Computed values

rhombohedral Ba2 O8 Sr1 Ta2 (R-3m)
functional: mBJ
remark: doubtful: the result may have an error that comes from the set-up or the analysis
electron effective mass m*: 0.88 m_e

cubic Bi1 O6 Sr2 Ta1 (Fm-3m)
functional: PBEsol
electron effective mass m*: 0.57 m_e

y-Y2Si2O7
functional: PBEsol
electron effective mass m*: 0.47 m_e

orthorhombic N1 O1 Sb1 (I212121)
functional: PBEsol
electron effective mass m*: 0.44 m_e